Simulation summary

When C on O's site next to a vacancy of O in α-Al2O3 (space group R-3c) (net spin 0 μB at charge +2 and 1 μB at charge +1, in a metastable form at charge +2) is calculated with r²SCAN + one-dimensional multiphonon theory with HSE06 coupling (remark: a lower electronic state was found; the carrier changes its orbital on the way; one vibration describes it poorly; from an extrapolated curve; other routes probably dominate; such values missed their lab check badly, and real capture can be far faster), the electron capture cross-section σ_n at 300 K via direct multiphonon emission, defect charge q = +2 before capture is 1.4e-17 cm².